First-principles data

When Cs2CaH2Cl2 in I4/mmm, no. 139 is calculated with r2SCAN+rVV10, the density is 3.23 g/cm³, the energy above competing phases is 81 meV/atom and the cohesive energy is 3.14 eV/atom.
When intermetallic Ta8Ni23 in P4/mmm, no. 123 (NSP calculation) is calculated with DFT-r2SCAN, the density is 12.22 g/cm³, the cohesive energy is 5.80 eV/atom and the states at Fermi level is 0.379 per eV per atom.
When Ta6Ga2Ge9As in C2 is calculated with DFT (LDA), the density is 11.68 g/cm³, the energy above competing phases is 13 meV/atom and the states at Fermi level is 0.39 per eV per atom.
When Ca15Zn4GeO20 in P1, no. 1 is calculated with r2SCANh, the density is 3.97 g/cm³ and the energy above competing phases is 101 meV/atom.
We ran r2SCAN+rVV10 on MnSe (manganese selenide) in P63mc, no. 186 and found that its density is 4.51 g/cm³, its energy above competing phases is 27 meV/atom and its cohesive energy is 3.98 eV/atom. As measured, MnSe (cubic, Fm-3m) has a density of 5.59 g/cm³ (288 K). As measured, MnSe (α, Fm-3m) has a cohesive energy of 697.9 kJ/mol (0 K, mass spectrometry).
We ran DFT-r2SCAN on Hf2BO in R-3m and found that its density is 12.32 g/cm³, its energy above competing phases is 125 meV/atom, its cohesive energy is 7.16 eV/atom and its states at Fermi level is 0.28 per eV per atom.
When FeSn22SbO48 in Cmm2, no. 35 is calculated with DFT-r2SCAN, the density is 6.83 g/cm³, the energy above competing phases is 5 meV/atom and the cohesive energy is 4.83 eV/atom.
We ran DFT-r2SCAN on Ba2Pt3Ag8Cd6 in R-3m and found that its density is 9.88 g/cm³, its energy above competing phases is 47 meV/atom, its cohesive energy is 2.94 eV/atom and its states at Fermi level is 0.31 per eV per atom.